Computed values

When the FeCo$_4$Pt$_5$(110) surface [Pmmm] (4.3 Å slab) is calculated with r2SCAN (remark: doubtful), the spin polarisation near the Fermi level is -65.26 %.

When the Zr$_5$VRu$_4$(101) surface [P4/mmm] (12.7 Å slab) is calculated with HSE06 (remark: doubtful), the spin polarisation near the Fermi level is -10.43 %.

When Sb substituting for Al in gamma′-Ni3Al [Pm-3m] (1 in 8) is calculated with optB88-vdW (remark: doubtful: the average over energy may be far from the value at the Fermi level itself, and can even change the other way), the spin polarisation near the Fermi level is -18.01 %.

When a (11$\bar{2}$0) thin film of CoCuSn$_4$ (roughly 9 Å in thickness, a {110} face of the cubic parent, outermost tin substituted with silver) is calculated with PBEsol (remark: doubtful), the spin polarisation near the Fermi level is -29.59 %.

When substitutional manganese on the hafnium site in hexagonal HfB$_2$ (substitution level 1/8) is calculated with LDA (remark: doubtful), the spin polarisation near the Fermi level is 22.18 %.

When the MnAgAl$_2$(110) surface [P4/mmm] (3.9 Å slab) is calculated with MS-B86bl, the spin polarisation near the Fermi level is -39.19 % and the largest spin moment on one atom is 3.633 μB.

We ran HISS on the (100) surface of GdTe2 [P4/nmm] (6.6 Å film) and found that its spin polarisation near the Fermi level is -14.24 % and its largest spin moment on one atom is 7.112 μB.

When the (11-20) surface of Co2Cu3Al2 [R3m] (6.5 Å film) is calculated with r2SCAN (remark: doubtful), the spin polarisation near the Fermi level is -29.59 %.